| compound | symmetry | theory | result |
|---|---|---|---|
| Ag$_{5}$AlAu$_{2}$ | Pbam, orthorhombic | r2SCAN | Im ε$_{inter}$ at ħω = 0.5 eV 124; Im ε$_{inter}$ at ħω = 0.75 eV 52; Im ε$_{inter}$ at ħω = 1 eV 26; Im ε$_{inter}$ at ħω = 1.25 eV 12; Im ε$_{inter}$ at ħω = 1.5 eV 7.6; Im ε$_{inter}$ at ħω = 2 eV 7.8 |
| Fe$_{10}$TiY | Pmmm, orthorhombic | r2SCAN | number of electrons in occupied 4d states per Y atom 2.4; centroid of the occupied Y 4d PDOS (E$_{F}$ = 0) -2.23 eV; number of electrons in occupied 3d states per Ti atom 2.8; centroid of the occupied Ti 3d PDOS (E$_{F}$ = 0) -1.83 eV; number of electrons in occupied 3d states per Fe atom 6.8; centroid of the occupied Fe 3d PDOS (E$_{F}$ = 0) -2.44 eV |
| CrCsF$_{6}$K$_{2}$ | P2$_{1}$/c, monoclinic | HSE06 | computed lowest direct bandgap 6.01 eV |
| BaSrMn2O5 | P4/mmm | r²SCAN+U | Pugh's ratio B/G 1.55; longitudinal wave speed c$_{L}$ 6.50 km s⁻¹; transverse elastic wave velocity v$_{t}$ 3.83 km s⁻¹; mean sound speed 4.24 km s⁻¹; Debye temperature 535 K; minimum phonon thermal conductivity 1.4 W/mK |
| Ti6CoTe2 | P-62m | r2SCAN | d$_{NN}$(Ti–Co) 2.42 Å; d$_{NN}$(Ti–Te) 2.80 Å |
| Cl$_{5}$In$_{2}$MgRb | Immm, orthorhombic | r²SCAN+rVV10 | energy separation between the two highest valence bands 0.65 eV |
| CsO$_{8}$S$_{2}$Sc | P-3m1, trigonal | r2SCAN | d$_{NN}$(S–O) 1.45 Å; d$_{NN}$(Sc–O) 2.07 Å; d$_{NN}$(Cs–O) 3.23 Å |
| BaBi$_{2}$Ga | C2/c, monoclinic | r²SCAN+rVV10 | shear elastic modulus 16.2 GPa; tensile modulus 41.8 GPa; Poisson ratio 0.29; volumetric mass density 7.97 g/cm3; bulk modulus 33.0 GPa; universal elastic anisotropy index 0.66 |
| Gd$_{4}$O$_{19}$Ru$_{6}$ | I23, cubic | r2SCAN | density of electronic states at ε$_{F}$ 0.19 per eV per atom |
| NpO$_{6}$PuRa$_{2}$ | Fm-3m, cubic | HSE06 | computed energy band gap 2.75 eV |
| FSiSr | R-3m, rhombohedral | r2SCAN | first-order pressure coefficient of the electronic gap -38.6 meV/GPa; computed V(dE_g/dV) 2.49 eV; computed dE_g^dir/d ln V -3.03 eV; bulk modulus 64.6 GPa |
| Cl$_{7}$Ge$_{2}$Li$_{3}$ | Cmc2$_{1}$, orthorhombic | r2SCAN | m$_{e}$* along c 1.4 mₑ; electron m* (∥ a) 1.4 mₑ; m$_{e}$* along b 1.9 mₑ |
| As$_{2}$Mg$_{3}$O$_{8}$ | P2$_{1}$/c, monoclinic | r2SCAN | CBM effective mass 0.47 mₑ |
| CdF$_{6}$SnV | P-31c, trigonal | HSE06 | computed energy band gap 2.16 eV |
| BaIn$_{2}$La$_{2}$S$_{7}$ | Pbam, orthorhombic | HSE06 | computed energy band gap 2.24 eV |
| NiPt$_{12}$Rh$_{3}$ | P4/mmm, tetragonal | r2SCAN | relative change in magnetic moment per unit volumetric strain, (dM/M)/(dV/V) 6.64; bulk modulus 250 GPa |